DFT results

monoclinic HfO2 in P21/c, interstitial O next to interstitial O, charge +1, spin 1/2, about C1 symmetry, nucleus: O with 1 O at 1.46 Å and 3 Hf at 2.11 to 2.37 Å, part of the defect, 3.79 Å from the atom with the most spin
functional: HSE06
principal ¹⁷O hyperfine value (smallest in size): 0.42 MHz
principal ¹⁷O hyperfine value (middle in size): 0.76 MHz
principal ¹⁷O hyperfine value (largest in size): 1.06 MHz
core-polarization part of the isotropic ¹⁷O hyperfine coupling: -0.12 MHz

alpha-quartz silica, N–Ga defect pair (NO–GaSi), charge +1, spin 1/2, about C1 symmetry, nucleus: O with 1 N at 1.33 Å and 1 Si at 1.73 Å, 1.33 Å from the atom with the most spin
functional: HSE06
principal ¹⁷O hyperfine value (smallest in size): 15.0 MHz
principal ¹⁷O hyperfine value (middle in size): 18.6 MHz
principal ¹⁷O hyperfine value (largest in size): -132 MHz
core-polarization part of the isotropic ¹⁷O hyperfine coupling: 39.5 MHz

wurtzite ZnO in P63mc, vacancy of O next to a vacancy of Zn, charge +2, spin 1, about Cs symmetry, nucleus: O with 4 Zn at 1.95 to 1.98 Å, 3.04 Å from the atom with the most spin, mean of 2 alike, the lower in isotropic coupling's size of 2 such
functional: HSE06
principal ¹⁷O hyperfine value (smallest in size): 0.97 MHz
principal ¹⁷O hyperfine value (middle in size): 1.02 MHz
principal ¹⁷O hyperfine value (largest in size): -7.55 MHz
core-polarization part of the isotropic ¹⁷O hyperfine coupling: 2.37 MHz

monoclinic HZO in Pc, no. 7, Cu replacing Hf (CuHf), polar orthorhombic phase, Hf and Zr in alternate (001) planes, charge +1, spin 2, about C1 symmetry, nucleus: O with 1 Cu at 1.98 Å, 2 Zr at 2.14 to 2.34 Å and 1 Hf at 2.24 Å, 1.98 Å from the atom with the most spin
functional: HSE06
remark: this charge is never the stable one; a lower, rearranged state exists
principal ¹⁷O hyperfine value (smallest in size): -5.81 MHz
principal ¹⁷O hyperfine value (middle in size): -6.08 MHz
principal ¹⁷O hyperfine value (largest in size): -31.2 MHz
core-polarization part of the isotropic ¹⁷O hyperfine coupling: 6.96 MHz

beta-gallium oxide, O self-interstitial (O$_{\mathrm{i}}$), charge -1, spin 1/2, about Ci symmetry, nucleus: O with 2 Ga at 2.00 Å and 2 O at 2.13 Å, part of the defect and with the most spin
functional: HSE06
remark: this charge is never the stable one
principal ¹⁷O hyperfine value (smallest in size): 71.8 MHz
principal ¹⁷O hyperfine value (middle in size): 72.8 MHz
principal ¹⁷O hyperfine value (largest in size): -277 MHz
core-polarization part of the isotropic ¹⁷O hyperfine coupling: 102 MHz

alpha-alumina, Al monovacancy (VAl), charge +1, spin 1, about C1 symmetry, nucleus: O with 4 Al at 1.86 to 2.07 Å, 2.28 Å from the atom with the most spin
functional: HSE06
remark: the state is in doubt
principal ¹⁷O hyperfine value (smallest in size): -5.19 MHz
principal ¹⁷O hyperfine value (middle in size): -5.31 MHz
principal ¹⁷O hyperfine value (largest in size): -44.1 MHz
core-polarization part of the isotropic ¹⁷O hyperfine coupling: 10.6 MHz

orthorhombic disilicon dinitride oxide in Cmc2$_{1}$, no. 36, H–vacancy defect pair (H$_{\mathrm{i}}$–V$_{\mathrm{N}}$), charge +1, spin 1/2, about C1 symmetry, nucleus: O with 2 Si at 1.59 to 1.64 Å, 4.62 Å from the atom with the most spin
functional: HSE06
remark: this charge is never the stable one
principal ¹⁷O hyperfine value (smallest in size): -10.1 MHz
principal ¹⁷O hyperfine value (middle in size): -10.5 MHz
principal ¹⁷O hyperfine value (largest in size): -27.7 MHz
core-polarization part of the isotropic ¹⁷O hyperfine coupling: 4.42 MHz

monoclinic IGZO in P2/m, no. 10, Ag replacing Ga (AgGa), Ga and Zn ordered in rows, charge +1, spin 1/2, about Cs symmetry, nucleus: O with 1 Ga at 1.86 Å, 1 Ag at 2.00 Å and 1 Zn at 2.02 Å, 3.48 Å from the atom with the most spin, mean of 2 alike
functional: HSE06
principal ¹⁷O hyperfine value (smallest in size): 6.51 MHz
principal ¹⁷O hyperfine value (middle in size): 8.66 MHz
principal ¹⁷O hyperfine value (largest in size): -24.0 MHz
core-polarization part of the isotropic ¹⁷O hyperfine coupling: 7.92 MHz

cubic indium oxide, vacancy–Mg defect pair (VIn–MgIn), charge 0, spin 1, on the In site with 6 O at a mean 2.18 Å and the In site with 6 O at a mean 2.19 Å, about C1 symmetry, nucleus: O with 3 In at 2.07 to 2.15 Å, 2.82 Å from the atom with the most spin
functional: HSE06
principal ¹⁷O hyperfine value (smallest in size): -0.10 MHz
principal ¹⁷O hyperfine value (middle in size): -0.29 MHz
principal ¹⁷O hyperfine value (largest in size): -8.24 MHz
core-polarization part of the isotropic ¹⁷O hyperfine coupling: 2.08 MHz

monoclinic zirconia in P2$_{1}$/c, no. 14, N in an interstitial position (N$_{\mathrm{i}}$), charge -2, spin 1/2, about C1 symmetry, nucleus: O with 4 Zr at 2.09 to 2.87 Å, 2.42 Å from the atom with the most spin
functional: HSE06
remark: this charge is never the stable one
principal ¹⁷O hyperfine value (smallest in size): 0.92 MHz
principal ¹⁷O hyperfine value (middle in size): 2.25 MHz
principal ¹⁷O hyperfine value (largest in size): -6.79 MHz
core-polarization part of the isotropic ¹⁷O hyperfine coupling: 2.45 MHz